{"formula": "4H-SiC", "sg": "P63mc", "case": "interstitial B, net spin 1 μB at charge 0 and 0 μB at charge -1", "xc": "DD-r2SCAN", "remark": "one charge is never the lowest (negative U); such barriers missed their lab check, and real ones can be far lower", "E_b,n (classical, CC diagram, q = 0 before capture) [eV]": 0.00, "electron capture barrier from Marcus theory (initial charge state 0) [eV]": 0.01, "Marcus barrier height for hole trapping at the defect with charge -1 [eV]": 0.72}
{"formula": "c-silicon", "case": "interstitial tantalum atom, N↑ − N↓ equivalent to 1 μB at q = 0 and 0 μB at q = -1", "xc": "HSE06 hybrid DFT", "remark": "such barriers missed their lab check, and real ones can be far lower", "E_b,n (classical, CC diagram, q = 0 before capture) [eV]": 0.03, "electron capture barrier from Marcus theory (initial charge state 0) [eV]": 0.02}